HSE06 predicts that Th3Bi2N2 in C2/m has a calculated E_gap of 0.00 eV.
r2SCAN+rVV10 predicts that K2TlAs in P2_1/m has a calculated E_gap of 0.68 eV.
r2SCAN+rVV10 predicts that Pt2GaSe3 in P-3m1 has a calculated E_gap of 0.00 eV.
r2SCAN+rVV10 predicts that Rb(NH3)2Te in C2/c has a calculated E_gap of 0.00 eV.
HSE06 predicts that Ag3MoBr6Cl2 in C2/m has a calculated E_gap of 0.00 eV.
r2SCAN predicts that Ba6SrPt in C2/m has a calculated E_gap of 0.00 eV.
r2SCAN gives La6Y5Mg in Immm a calculated E_gap of 0.00 eV.
HSE06 predicts that NaAgRe2O8 in C2/m has a calculated E_gap of 3.99 eV.